Computed values

SrMgH4 (space group Cmc21)
functional: r²SCAN
remark: signs depend on the cell's orientation
Pockels coefficient (r33): -2.55 pm/V
Pockels coefficient (r42): -1.44 pm/V
Pockels coefficient (r13): -0.23 pm/V
Pockels coefficient (r23): 0.12 pm/V
Pockels coefficient (r51): 0.09 pm/V

CuZn2AlTe4 (space group I-42m)
functional: r²SCAN and r²SCAN+rVV10
remark: signs depend on the cell's orientation
Pockels coefficient (r41): -3.04 pm/V
Pockels coefficient (r63): -2.85 pm/V

BaSi7P10 (space group P1)
functional: r²SCAN
remark: signs depend on the cell's orientation
Pockels coefficient (r11): 3.75 pm/V
Pockels coefficient (r32): 3.13 pm/V
Pockels coefficient (r43): 2.96 pm/V
Pockels coefficient (r51): -2.27 pm/V
Pockels coefficient (r13): -2.26 pm/V
Pockels coefficient (r62): -1.80 pm/V

Sn3(PO4)F3 (space group R3)
functional: r²SCAN
remark: signs depend on the cell's orientation
Pockels coefficient (r51): -3.64 pm/V
Pockels coefficient (r11): 3.09 pm/V
Pockels coefficient (r33): -3.05 pm/V
Pockels coefficient (r41): -2.66 pm/V
Pockels coefficient (r13): 1.40 pm/V
Pockels coefficient (r22): -1.28 pm/V